With GGA-PBEsol, we obtain for a neutral silver vacancy (12-fold site) in Ag<sub>3</sub>AuS<sub>2</sub> in C2/c (24-atom supercell, referenced to the pure elements) an E<sub>form</sub> of 0.3 eV.